Simulation summary

Compound; Space group; Case; Theory; Remark; Result
the Os2Al3-type Ru2Al3(110) / 8 F atoms per nm² / Os2Al3-type Ru2Al3(110) junction; -; listed from the bottom up, close-packed rows parallel; r²SCAN; "an idealized interface; a lower structure may exist"; Q_Bader/A of the F -7.8 e/nm²
In-Ga-Zn oxide (amorphous, 10:1:1 metal atomic ratio); -; O atom (bonded to 4 In at 2.02 to 2.63 Å), defect-free, melt-quenched sample 3; HSE06 on r2SCAN geometries; "such values missed their lab check; a learned potential made the glass"; ¹⁷O quadrupolar coupling constant C_Q 3.46 MHz
NiAs-type PtBi; P63/mmc; -; r²SCAN; not checked against measurements; "PDOS_Pt-s(E_F)/ΣPDOS(E_F) 3 %; Pt p-state weight in the summed PDOS at E_F 3 %; Pt d contribution to the projected density of states at the Fermi level 38 %; PDOS_Bi-s(E_F)/ΣPDOS(E_F) 5 %; Bi p-state weight in the summed PDOS at E_F 50 %"
gaseous TaO(NMe2)3; -; -; PBE0-D3(BJ); -; "distance from the central Ta to the ligand O atom 1.722 angstrom; distance from the central Ta to the ligand N atom 1.986 angstrom; intrinsic atomic orbital charge on the central Ta 1.54 e; Bader partial charge on the Ta centre 2.64 e"
gas-phase reaction Ru(tmm)(CO)2 + Si(NH2)(OSiH3)3 → RuH(NHSi(OSiH3)3)(tmm)(CO)2; -; "second reactant: a molecular model of an amino group on oxide; surface modeled: silicon oxynitride; tmm: trimethylenemethane"; PW6B95-D3(BJ)//ωB97X-D3(BJ); "not checked against measurements; the saddle lies below the product"; 298 K activation enthalpy for the singlet channel measured from the separated-reactant asymptote 75.2 kJ/mol
Ir₆Sn₅B₂; P6̄2m, hexagonal; structure optimized with r2SCAN; LAK; -; "ballistic conductance per unit area across the (0001) plane 0.344 ×10¹⁵ S/m²; ballistic conductance per unit area across the (101̄0) plane 0.210 ×10¹⁵ S/m²; ballistic conductance per unit area across the (112̄0) plane 0.216 ×10¹⁵ S/m²; ballistic conductance per unit area across the (101̄1) plane 0.279 ×10¹⁵ S/m²"
H-terminated Si(100)-(2×1) (one H per dimer atom); -; band of the antisymmetric Mo-O stretch of O bonded to Mo (one mode per cell) at the reacting site after the step Si-H* + MoO2Cl2 → Si-MoO2Cl* + HCl, cell covering 1.2 square nanometres; r2SCAN+rVV10; "not checked against measurements; this method's intensities are noisy on Si and Ge, and weak ones by twofold or more; the product may have lower forms"; absolute IR intensity A per cell (E-field perpendicular to the surface) 13 km/mol
gas-phase reaction [V(vinyl)4]2 → 2 V(vinyl)4; -; -; ωB97M(2)//PBE0-D3(BJ); "not checked against measurements; a ground state's spin is unsure; a species has a lower, rearranged form"; enthalpy change of dissociation at 298 K 78.6 kJ/mol
ZnS (zinc sulfide); P6₃mc, hexagonal; inversion domain boundary described by Holt's model, with (101̄0) boundary plane,, after a lateral shift from the ideal structure; HSE06 on r2SCAN geometries; not checked against measurements; planar fault energy 2316 mJ/m²
anatase-type TiO₂ with Ti-site co-doping by 1 Mg and 1 W per 8 formula units; -; lowest-energy config. found, stress = 0, SG P4̄2m; r2SCAN+rVV10; not checked against measurements; calculated band gap 2.57 eV
fluorinated bixbyite In₂O₃(111) with 3.4 F/nm²; -; reaction In* + 3 F* + 3 SiBr4(g) → In vacancy + InBr3(g) + 3 SiFBr3(g) at a top In atom (originally bonded to 3 O and 3 F), simulation cell with a 1.78 nm² cross-section parallel to the surface; HSE06-D3(BJ)//r2SCAN+rVV10; r2SCAN+rVV10 missed its lab check on which materials etch; energy change of the overall reaction per etched atom 2.15 eV
the gas-phase reaction SiMe2(OMe)2 → SiMe2(OMe) + OMe; -; -; a collision-limit estimate on CCSD(T)//PBE0-D3(BJ); not checked against measurements; "log10 of the upper limit to the high-pressure-limit rate constant (s⁻¹) at 200 °C -36.8; log10 of the upper limit to the high-pressure-limit rate constant (s⁻¹) at 300 °C -26.9; log10 of the upper limit to the high-pressure-limit rate constant (s⁻¹) at 400 °C -20.0"